Computed values

With rev-vdW-DF2, we obtain for the reaction MoO(acac)2* → Mo(acac)2* + O* on Mo(110) (acac: acetylacetonate) (remark: this method missed its lab check) a forward activation barrier from the adsorbed reactant of 0.81 eV.
Calculations on In2O3 (Ia-3) with Ta on 6.25% of the In sites (1.9×10²¹ cm⁻³) (periodic array of neutral dopants, site beside 6 O, at the undoped r2SCAN lattice, site symmetry 2, no spin-orbit coupling) with TASK on r²SCAN geometries (remark: the same calculation in HSE06 missed its lab check; another form is close in energy, and other methods may prefer it; its carriers just fill a band of the ordered array, and might be free in a random alloy) yield a computed doping-induced band gap change between the host-like band edges of 0.072 eV.
Calculations on gaseous GaH2(OiPr) (name: dihydrido(isopropoxo)gallium) with r²SCAN-D4//ωB97X-D3(BJ) (remark: not checked against measurements) yield a vertical ionisation energy (VIE) of 9.65 eV, an AIE of 8.87 eV, an adiabatic electron affinity (AEA) of 0.41 eV and a VDE (anion) of 1.24 eV.
With RPBE//r²SCAN+rVV10, we obtain for the etch step *RuCl + *Cl → RuCl2(g) (the Ru is an adatom, and takes Cl from the terrace) on Ru(0001) with 4.0 Cl per nm² on its terrace (1.01 nm² cell) (remark: not checked against measurements; a higher saddle may lie on the way; the open-shell product is less sure) an effective barrier including desorption, defined as the largest rise from any state to a later state of 3.43 eV.